r2SCAN meta-GGA run on ScMgV2Al3 (P-6m2) finished: mean atomic volume = 17.1 Å³/atom
r2SCAN meta-GGA run on Na2Ga2ThSi3O12 (I41/acd) finished: mean atomic volume = 10.9 Å³/atom